DFT results

[PBEsol] rhombohedral FeBiO₃, (0001) plane strained biaxially by +2.4%: maximum local spin moment = 3.488 μB, energy difference ΔE with respect to the unstrained lattice = 13.06 meV atom⁻¹, average in-plane stress (tensile positive) = 7.047 GPa; vs observed: unstrained FeBiO3 (R3c): ordered moment = 3.8 μB (for Fe, approximate)
[PBE] NbTaS₅ (I4mm): ΔEf = -0.61 eV atom⁻¹
[rVV10] HfGeTi₂O₈ (Pmm2): electron effective mass m* = 0.53 m_e
[LDA] TiTaSi₄ (Amm2): D(E) averaged from about 0.2 eV below to about 0.2 eV above EF = 0.434 states/eV per atom
[HSE06@PBE] Ge₂Si₃C₅ (P3m1), (0001) plane strained biaxially by -1.5%: calculated band-gap energy = 2.62 eV
[PBE] Fe₃C (Cmcm), external pressure of 6 GPa: magnetic moment per atom = 1.26 μ_B/atom; vs observed: Fe3C (cementite, Pnma) at ambient pressure: saturation moment per atom = 1.2 μB (291 K, average per Fe atom at 18 C)
[SevenNet-0 (machine-learned potential)] CrKAs₂S₇ (C2), (001) plane strained biaxially by +2.4%, remaining dimensions unchanged: energy difference ΔE with respect to the unstrained lattice = 4.398 meV atom⁻¹, average in-plane stress (tensile positive) = 1.043 GPa
[PBE] Sn₂GeC (P-4m2), (001) plane strained biaxially by -1%: ⟨vF⟩ = 3.842 10⁵ m/s, energy difference ΔE with respect to the unstrained lattice = 1.893 meV atom⁻¹, average in-plane stress (tensile positive) = -1.109 GPa